PET-MAD-S 1.6 (machine-learned potential) run on tetragonal GaO4Zn3 in No. 121, neutral H at an interstitial site, 32-atom cell, from the pure elements finished: defect formation energy = 0.34 eV
DFT (r2SCAN) run on cubic Hf3La2O9 in No. 197, neutral O vacancy (site 2 of 2), 28-atom cell, from the pure elements finished: defect formation energy = 6.04 eV
SG4 run on hexagonal Ga3Hf3Sb3Zr7 in No. 189, neutral Hf on the Zr site (15-fold site), 32-atom cell, from the pure elements (remark: doubtful: it includes the strain energy of another functional's geometry) finished: defect formation energy = 0.29 eV
DFT (r2SCAN) run on trigonal NaO9Sr2Ta3 in No. 164, neutral Ta vacancy (site 1 of 2), 30-atom cell, from the pure elements finished: defect formation energy = 5.43 eV